DFT results

clean NiSi(010) (Pnma setting, b the shortest axis), surface Ni atom (bonded to 4 Si, and to I of the adsorbate; level with the adsorbate-free surface's top heavy atom; one of 4 alike) beside reacted SiI4 (split into I2Si (on Ni and Si) and 2 × I (on Ni and Si)), surface concentration Γ = 0.89 nm⁻² by RPBE ΔSCF on r2SCAN+rVV10 geometries (remark: its lab check passed, but had no case like this; the thin slab distorts; the surface is metastable, as it has a lower form; other products may be lower) => Ni 2p3/2 core-level shift with respect to the substrate line -0.85 eV
α-cristobalite SiO2(101) with 4.9 single silanols per nm², reaction O-SiMe2(NMe2)* + N2H4 → O-SiMe2(NHNH2)* + HNMe2 (co-reactant's ligand exchange; following O-H* + SiMe2(NMe2)2 → O-SiMe2(NMe2)* + HNMe2; the grafted Si is bonded to one O of the surface), 1.63 nm² cell by r2SCAN+rVV10 => zero-point correction to E_a from the adsorbed state -0.08 eV, ZPE correction to the transition state energy, referenced to the separated reactants -0.04 eV, change in the pre-reaction adsorption energy on including ZPE 0.04 eV, ZPE contribution to the overall reaction energy, with reactants and products both at infinite separation 0.02 eV
tetragonal (P42/nmc) Hf0.5Zr0.5O2 with Y on 6.25% of the cation sites, Ce on 3.12% of the cation sites and compensating vacancies on 1.56% of the O sites, stress-free, one quasi-random Zr15Hf14Y2CeO63 cell by HSE06 hybrid DFT (remark: not checked against measurements) => tr(ε_∞)/3 4.57
the aqueous conversion of [Ce(NH3)(H2O)8]³⁺ (tricapped trigonal prismatic, doublet) to [Ce(NH3)(H2O)7]³⁺ (square antiprismatic, doublet), balanced by liquid water by PBE0-D3(BJ)/SMD//B3LYP-D4 with no outer waters (remark: not checked against measurements) => standard Gibbs energy change at 25 °C -8.8 kJ mol⁻¹
electron-attachment-induced fragmentation of vapor-phase InClBr2 into InBr2⁻ and neutral Cl by r2SCAN-D4//ωB97X-D3(BJ) (remark: not checked against measurements) => thermodynamic threshold (T = 0 K) 0.38 eV
Si(100)(2×1) with two H atoms per dimer (one on each Si), etch step (*Si)2(*SiH)SiF + HF(g) + H2O(g) → (*Si)2SiF2 + *SiH2 + H2O(g) (HF breaking the Si-Si dimer bond, with H2O as the proton's relay; doped with P; P in place of a subsurface Si, two bonds from the site), supercell cross-section 1.18 nm² by r2SCAN+rVV10 (remark: a state is metallic, and so sensitive to the k-mesh; the saddle covers only part of the step) => lower bound on the imaginary frequency of the transition state 401 cm^-1
Ti_Mo–V_Te complex in free-standing monolayer 2H-MoTe2 by HSE06 hybrid DFT (remark: such sites, shapes and spins missed their lab check) => minimum Ti–Te distance for defect charge -2 2.68 Å, Bader charge of the Ti atom in charge state -2 1.42 e
bare GaAs(111)B-(2×2), neutral Sb atom on As's site, periodic surface cell, 1.66 nm² by r2SCAN+rVV10 => mean length of the Sb atom's bonds to the host (in an adatom's place) 2.66 Å, mean length of the Sb atom's bonds to the host (in the top atomic layer (a site that bears an adatom)) 2.63 Å, mean length of the Sb atom's bonds to the host (in the top atomic layer (a threefold site)) 2.60 Å, mean distance from Sb in the third atomic layer to its bonded host neighbours 2.60 Å, mean length of the Sb atom's bonds to the host (in the fifth atomic layer) 2.59 Å